| Formula | Symmetry | Case | Functional | Remark | Result |
|---|---|---|---|---|---|
| TaTi3Si2Ge2 | Pmmm | -3% biaxial strain in the (100) plane | DFT (PBE) | - | lattice constant a 3.765 Å; lattice constant b 4.441 Å; lattice constant c 7.314 Å; density 7.143 g/cm³; mean distance to the nearest neighbour 2.616 Å; shortest distance from Ta to its first shell of neighbours 2.656 Å |
| Ti₃GeO₈ | No. 8 | (100)-plane biaxial strain: +3%, cell clamped out of plane | DFT (PBEsol) | doubtful | hole mass (harmonic mean over directions) 1.955 m_e; energy relative to the unstrained cell 26.55 meV/atom |
| AuK₂SbCl₆ | No. 225 | - | RPBE | - | volume 32.9 Å³/atom |
| eta-Sn₄Au | No. 68 | (001) plane strained biaxially by -0.5% | DFT (PBEsol) | - | density of states within about 0.2 eV of the Fermi level 0.438 states/eV per atom; energy relative to the unstrained cell 0.471 meV/atom; mean in-plane stress, positive in tension -0.548 GPa |
| Fe₂Mn | No. 164 | - | WC | - | density of states within about 0.2 eV of the Fermi level 1.281 states/eV per atom; mean Fermi velocity 2.703 10⁵ m/s; spin polarisation near the Fermi level 51.08 %; largest spin moment on one atom 2.070 μB |
| GaSc₂N₃ | No. 164 | (0001) plane strained biaxially by -1.5% | HSE06 hybrid DFT | - | calculated smallest direct gap 3.092 eV |
| lonsdaleite (C) | P63/mmc | +2% biaxial strain in the (0001) plane, other dimensions held | LCBOP (force field) | - | lowest optical phonon at the zone centre (negative if imaginary) 678.6 cm⁻¹ |
| ZrTi4N5 | I4/m | - | rSCAN | - | density of states within about 0.2 eV of the Fermi level 0.418 states/eV per atom |